First-principles data

formula  space group  theory  volume [Å3/atom]
Si$_2$OI$_6$  R$\bar{3}$, #148  r²SCAN  48.1
Sn2Ge  C2/m  r²SCAN  30.9
Ba$_2$Sr$_2$Ag$_2$PbBi$_2$Te$_6$  R$\bar{3}$m, #166  r2SCAN+rVV10  36.4
Cu$_2$Ga$_2$TaSe$_5$  P$\bar{3}$m1, #164  r2SCAN+rVV10  20.9